r²SCAN gives monoclinic Au$_{6}$RhHf$_{2}$ in C2/m a resistivity–mean free path product along the worst axis of 29.0 ×10⁻¹⁶ Ω m².

r²SCAN predicts that tetragonal Ag$_{8}$Ca in I4/mmm has a resistivity–mean free path product along the worst axis of 12.3 ×10⁻¹⁶ Ω m².